Computed values

Formula; Space group; Functional; Bulk modulus [GPa]; expt.
24R-CSi; -; r2SCAN+rVV10; 230; CSi (cubic, F-43m): bulk modulus 210 GPa (polycrystal, 293 K)
Heusler Ni2HfAl; Fm-3m; r2SCAN meta-GGA; 174; -
Sc7Cl12; R3; r2SCAN meta-GGA; 33; -
Al2GeMn3; Cmmm; r2SCAN meta-GGA; 104; -
LiNi3O4; C2/m; r2SCAN+U; 179; -
Sc2AsSe; R-3m; r2SCAN meta-GGA; 88; -
MgO3Se; Pnma; r2SCAN meta-GGA; 94; -
Al6O11Sr2; Pnnm; r2SCAN+rVV10; 127; -
GeMn3Sn2; P6/mmm; r2SCAN meta-GGA; 94; -
Sr4Bi2O; I4mm; r2SCAN+rVV10; 39; -
Cd4HgSe5; R3m; r2SCAN+rVV10; 54; -
Mg2SSe; P-4m2; r2SCAN meta-GGA; 54; -